Simulation summary

At the r2SCAN+U level, tetragonal RbK2Mn2F7 (rubidium potassium manganese fluoride) (space group I4/mmm) shows a bulk-to-shear modulus ratio of 2.19, a compressional wave velocity of 5.03 km/s, a transverse wave speed cT of 2.68 km/s, an average sound speed v_avg of 2.99 km/s, a θ_Debye of 354 K and a minimal lattice thermal conductivity (k_min) of 0.91 W/m·K.

At the r²SCAN level, cubic Ca5Pd6Sn6 intermetallic (space group Im-3m) (remark: metallic, and in good metals electrons carry most of the heat) shows a bulk-to-shear modulus ratio of 1.95, a compressional wave velocity of 4.15 km/s, a transverse wave speed cT of 2.29 km/s, an average sound speed v_avg of 2.55 km/s, a θ_Debye of 268 K and a minimal lattice thermal conductivity (k_min) of 0.60 W/m·K.

At the r²SCAN level, monoclinic La3In4Al2 intermetallic (space group C2/m) (remark: metallic, and in good metals electrons carry most of the heat) shows a bulk-to-shear modulus ratio of 1.61, a compressional wave velocity of 4.04 km/s, a transverse wave speed cT of 2.35 km/s, an average sound speed v_avg of 2.61 km/s, a θ_Debye of 259 K and a minimal lattice thermal conductivity (k_min) of 0.54 W/m·K.

At the r²SCAN level, hP16-WB3 (space group P63/mmc) (remark: metallic, and in good metals electrons carry most of the heat) shows a bulk-to-shear modulus ratio of 1.18, a compressional wave velocity of 8.06 km/s, a transverse wave speed cT of 5.09 km/s, an average sound speed v_avg of 5.60 km/s, a θ_Debye of 797 K and a minimal lattice thermal conductivity (k_min) of 2.3 W/m·K.

At the r²SCAN level, orthorhombic La4AlSn8 intermetallic (space group Pmm2) (remark: metallic, and in good metals electrons carry most of the heat) shows a bulk-to-shear modulus ratio of 1.68, a compressional wave velocity of 3.83 km/s, a transverse wave speed cT of 2.20 km/s, an average sound speed v_avg of 2.45 km/s, a θ_Debye of 237 K and a minimal lattice thermal conductivity (k_min) of 0.49 W/m·K.

According to r²SCAN, tetragonal Sc2TiGa9 intermetallic (space group P4/mmm) (remark: metallic, and in good metals electrons carry most of the heat) has a bulk-to-shear modulus ratio of 2.53, a compressional wave velocity of 4.58 km/s, a transverse wave speed cT of 2.33 km/s, an average sound speed v_avg of 2.61 km/s, a θ_Debye of 306 K and a minimal lattice thermal conductivity (k_min) of 0.80 W/m·K.

At the r2SCAN+rVV10 level, trigonal triniobium octachloride (Nb3Cl8) (space group P-3m1) shows a bulk-to-shear modulus ratio of 1.73, a compressional wave velocity of 3.95 km/s, a transverse wave speed cT of 2.26 km/s, an average sound speed v_avg of 2.51 km/s, a θ_Debye of 267 K and a minimal lattice thermal conductivity (k_min) of 0.60 W/m·K.

According to r²SCAN, orthorhombic LaRh5Ge2 (lanthanum rhodium germanide) (space group Immm) (remark: metallic, and in good metals electrons carry most of the heat) has a bulk-to-shear modulus ratio of 2.97, a compressional wave velocity of 5.00 km/s, a transverse wave speed cT of 2.41 km/s, an average sound speed v_avg of 2.71 km/s, a θ_Debye of 315 K and a minimal lattice thermal conductivity (k_min) of 0.83 W/m·K.

At the r²SCAN level, tetragonal SrYB12 (strontium yttrium boride) (space group P4/mmm) (remark: metallic, and in good metals electrons carry most of the heat) shows a bulk-to-shear modulus ratio of 1.55, a compressional wave velocity of 9.30 km/s, a transverse wave speed cT of 5.48 km/s, an average sound speed v_avg of 6.07 km/s, a θ_Debye of 836 K and a minimal lattice thermal conductivity (k_min) of 2.4 W/m·K.

According to r²SCAN, HfPdIn (space group P-62m) (remark: metallic, and in good metals electrons carry most of the heat) has a bulk-to-shear modulus ratio of 2.43, a compressional wave velocity of 4.34 km/s, a transverse wave speed cT of 2.24 km/s, an average sound speed v_avg of 2.50 km/s, a θ_Debye of 279 K and a minimal lattice thermal conductivity (k_min) of 0.69 W/m·K.

At the r²SCAN level, trigonal Co2Ga3 intermetallic (space group P-3m1) (remark: metallic, and in good metals electrons carry most of the heat) shows a bulk-to-shear modulus ratio of 1.87, a compressional wave velocity of 5.48 km/s, a transverse wave speed cT of 3.06 km/s, an average sound speed v_avg of 3.41 km/s, a θ_Debye of 427 K and a minimal lattice thermal conductivity (k_min) of 1.1 W/m·K.

According to r²SCAN, hexagonal Na2MgSi (sodium magnesium silicide) (space group P63/mmc) has a bulk-to-shear modulus ratio of 1.22, a compressional wave velocity of 6.11 km/s, a transverse wave speed cT of 3.83 km/s, an average sound speed v_avg of 4.22 km/s, a θ_Debye of 438 K and a minimal lattice thermal conductivity (k_min) of 0.93 W/m·K.